DFT results

At the vdW-DF level, a (101)-oriented surface of tetragonal CaCoSb2 in P4/nmm, #129 (7.8 Å film) (remark: doubtful) shows a work function of 4.05 eV. At the DFT (r2SCAN) level, a (110)-oriented surface of tetragonal ordered Hf0.8Zr0.2C in I4/m, #87 (20.7 Å film) shows a work function of 3.80 eV. According to r2SCAN+rVV10, a (001)-oriented surface of cubic Ti3Ga2N in P4_132, #213 (6.8 Å film) has a work function of 3.83 eV. According to BEEF-vdW, a (100)-oriented surface of tetragonal Hf3Si2 in P4/mbm, #127 (10.5 Å film) has a work function of 4.04 eV.